Calculated properties

Compound	Space group	System	Theory	Remark	Result
a-InGaZnO (In:Ga:Zn = 3:1:2)	-	O atom (bonded to 2 In and 2 Zn at 2.04 to 2.15 Å), melt-quench model no. 6, without defects	LAK on r²SCAN geometries	such values missed their lab check; a learned potential made the glass	quadrupole coupling C_Q of ¹⁷O 2.60 MHz
amorphous InGaZnO4 (cooled at 270 K/ps)	-	O atom (bonded to 2 In and 1 Ga; 3.27 Å from the defect) at interstitial H (charge +1; as a hydroxyl; nearest metals Ga at 2.4 Å, Ga at 2.6 Å, In at 2.7 Å, In at 2.8 Å and Ga at 2.9 Å)	r²SCAN	such values missed their lab check; a learned potential made the glass	quadrupole coupling C_Q of ¹⁷O 5.72 MHz; field-gradient asymmetry η 0.86
bare W(110)	-	surface W atom (bonded to 10 W, and to C and Pt of the adsorbate; 0.1 Å above the adsorbate-free surface's top heavy atom) beside reacted Pt(MeCp)Me3 (split into C8H13Pt (on W) and CH3 (on W)), coverage 0.88 per nm²	PBEsol ΔSCF on r²SCAN+rVV10 geometries	its lab check passed, but had no case like this; other products may be lower	core-level W 4f7/2 binding energy (from the Fermi level, calibrated to one measured line) 31.44 eV; core-level W 4f7/2 binding-energy shift (relative to the substrate's own line) 0.05 eV
decomposition of surface-bound SiCl2I2 to SiCl2I* and I* on Ru/Si-terminated CsCl-type RuSi (110)	-	-	r²SCAN+rVV10//rev-vdW-DF2	not checked against measurements	reaction energy (each species adsorbed separately) -1.87 eV
baddeleyite-type hafnia	-	N_i defect, charge 0, spin 1/2, about C1 symmetry, nucleus: O with 1 N at 1.39 Å and 3 Hf at 2.17 to 2.30 Å, 1.39 Å from the atom with the most spin	HSE	-	net p spin on the atom (in its PAW sphere) 0.152 electrons
formation of cyclo[CH2CH2CH2CH2CH]* and H* from cyclo[CH2CH2CH2CH2CH2]* on the Mo(321) facet	-	-	harmonic transition-state theory on RPBE//rev-vdW-DF2	-	log10 of the backward rate constant in s⁻¹ (300 °C, per site at unit coverages) 0.4; log10 of the reaction probability per collision from the gas (300 °C) -9.8
a free-standing (100) film of 8 cation layers cut from anatase (I41/amd) TiO2	-	2×1 cell, with 4 × (O replaced by NH) on each face per 72 Å² cell	r²SCAN+rVV10	not checked against measurements	mean bond length in cation layer 1 (counted from the surface, mean of both faces) 1.911 Å; mean bond length in cation layer 2 (counted from the surface, mean of both faces) 1.960 Å; mean bond length in cation layer 3 (counted from the surface, mean of both faces) 1.944 Å; mean bond length in cation layer 4 (counted from the surface, mean of both faces) 1.946 Å
gas-phase DEA channel CF3CF=CHF + e⁻ → CF3CFCF⁻ + H	-	parent molecule: (Z)-1,2,3,3,3-pentafluoropropene	r²SCAN-D4//ωB97X-D3(BJ)	not checked against measurements	thermochemical threshold energy at 0 K 2.18 eV
1T-hafnium disulphide	P-3m1	W_Hf defect	r²SCAN+rVV10 with HSE06 band edges	such peaks were too low in GaN	emission peak if radiative (electron capture at charge +1) 0.65 eV
clean α-Al2O3(0001)	-	surface Al atom (bonded to H and 3 O; 0.6 Å above the adsorbate-free surface's top heavy atom; one of 2 alike) beside reacted SiH2 (split into Si (on O) and 2 × H (on Al)), adsorption density 0.73 nm⁻²	PBEsol ΔSCF on r²SCAN+rVV10 geometries	its lab check passed, but had no case like this; other products may be lower	core-level Al 2p3/2 binding-energy shift (relative to the substrate's own line) -0.75 eV
the reactant complex of the gas-phase oxidative addition Ru(CO)3 + CH3CH2I → Ru(C2H5)I(CO)3	-	singlet	ωB97X-D3(BJ)	-	entropy at 298 K and 1 bar relative to the separated reactants -169.9 J/(mol K); total Hirshfeld charge on the first reactant's atoms -0.25 e
amorphous SiO2 with 4.1 OH per nm²	-	(diisopropylamino)silane adsorbed, 1.45 nm² cell	transition-state theory on rev-vdW-DF2//r²SCAN+rVV10	not checked against measurements; one patch of a glass that a learned potential made; the reference surface relaxed to a lower form; the slab has a lower form	Arrhenius activation energy of molecular desorption (250 °C) 0.98 eV; log10 of the rate constant of molecular desorption in s⁻¹ (150 °C) 7.8; log10 of the rate constant of molecular desorption in s⁻¹ (250 °C) 10.0; log10 of the rate constant of molecular desorption in s⁻¹ (350 °C) 11.5; log10 of the rate constant of molecular desorption in s⁻¹ (450 °C) 12.6
hydroxylated monoclinic ZrO2(001), with 7.5 bridging OH per nm²	-	reaction O-H* + HfCl4 → O-HfCl3* + HCl (first ligand exchange), 1.07 nm² cell	rev-vdW-DF2//r²SCAN+rVV10	r2SCAN+rVV10 missed its lab check on barriers; a higher saddle may lie on the way; a lower path may exist; the saddle covers only a later part of the step	activation barrier (from the adsorbed state) 1.18 eV; transition-state energy (relative to the separated reactants) -1.11 eV; reverse barrier (from the adsorbed products) 0.60 eV
a single Mo adatom on Ru(0001) with Au in a quarter of its top layer	-	-	r²SCAN+rVV10	the slab's magnetism may be an artefact; the added element's arrangement is assumed	distance to the nearest Ru atom (at the easiest hop's saddle) 2.16 Å; height above the clean surface's outermost atom (at the easiest hop's saddle) 1.73 Å; Bader charge (at the easiest hop's saddle) 0.60 e; magnitude of its Hirshfeld spin moment (at the easiest hop's saddle) 2.17 μB
amorphous ternary oxide containing indium and gallium in a mole ratio of 3 to 1	-	In atom (neighbours O at 2.05, 2.10, 2.11, 2.11 and 2.18 Å; nearest metal In at 3.20 Å; 2.25 Å from the defect) at an O vacancy (charge +2; the missing O was bonded to 1 In and 2 Ga; nearest metals Ga at 2.0 Å, Ga at 2.1 Å, In at 2.2 Å, Ga at 3.2 Å and In at 3.2 Å)	LAK ΔSCF on r²SCAN geometries	not checked against measurements; a learned potential made the glass; without the cell's charged background, about 0.2 eV higher per unit of positive charge	core-level In 3d binding-energy shift (relative to its element's mean in the defect-free film) -0.22 eV
amorphous ternary oxide containing indium and zinc in a mole ratio of 1 to 3	-	O atom (bonded to 2 In and 2 Zn at 2.04 to 2.16 Å), melt-quench model no. 3, without defects	r²SCAN with semicore states	such values missed their lab check; a learned potential made the glass	quadrupole coupling C_Q of ¹⁷O 2.22 MHz